First-principles data

CoMnSeTe, two-dimensional structure by revPBE (remark: doubtful) → density of states within about 0.2 eV of the Fermi energy 0.881 states/eV per atom, DOS spin polarization near EF 32.77 %, largest local magnetic moment (spin contribution) 2.959 Bohr magnetons
trigonal AlCuIr (space group P3m1), at 9 GPa by r2SCAN → unit cell dimension a 2.736 Å, unit-cell edge length c 6.002 Å, D_calc 12.07 g/cm3, mean distance to the closest neighbouring atom 2.502 Å, average distance from the Ir site to its 12 nearest neighbors 2.656 Å